DFT results

Calculations on monoclinic Ba2CaAg2S4 (space group C2/m, no. 12) with r2SCAN+rVV10 yield a max. phonon frequency of 293 cm⁻¹, a highest Γ-point LO phonon wavenumber of 290 cm⁻¹, a phonon band center of 147 cm⁻¹, a Debye temperature θ_D from the average phonon frequency of 282 K, a widest phononic band gap of 0 cm⁻¹ and a ZPE of 27.3 meV atom⁻¹.

Calculations on holes in SrBi6O4(PO4)4 (space group P-1) with r2SCAN with spin–orbit coupling (remark: The holes are so heavy that they may hop rather than move in bands, which the calculation assumes) yield a Seebeck coefficient at room temperature and a carrier concentration of 1e+18 cm⁻³ of 722 μV K⁻¹, a Seebeck coefficient at room temperature and a carrier concentration of 1e+19 cm⁻³ of 524 μV K⁻¹, a Seebeck coefficient at room temperature and a carrier concentration of 1e+20 cm⁻³ of 327 μV K⁻¹ and a Seebeck coefficient at room temperature and a carrier concentration of 1e+21 cm⁻³ of 135 μV K⁻¹.

With HSE06 with spin–orbit coupling, we obtain for mobile holes (h⁺) in cubic Sr6HfO8 (space group Fm-3m, no. 225) a Seebeck coefficient at room temperature and a carrier concentration of 1e+18 cm⁻³ of 776 μV K⁻¹, a Seebeck coefficient at room temperature and a carrier concentration of 1e+19 cm⁻³ of 578 μV K⁻¹, a Seebeck coefficient at room temperature and a carrier concentration of 1e+20 cm⁻³ of 381 μV K⁻¹ and a Seebeck coefficient at room temperature and a carrier concentration of 1e+21 cm⁻³ of 192 μV K⁻¹.

With r2SCAN, we obtain for tetragonal MgIn2O4 (space group P4_122, no. 91) an average linear thermal expansion coefficient at 100 K of 1.4 ppm/°C, an average linear thermal expansion coefficient at 200 K of 4.5 ppm/°C, an average linear thermal expansion coefficient at room temperature of 6.2 ppm/°C, an average linear thermal expansion coefficient at 400 K of 7.1 ppm/°C, an average linear thermal expansion coefficient at 500 K of 7.6 ppm/°C and an average linear thermal expansion coefficient at 700 K of 8.0 ppm/°C.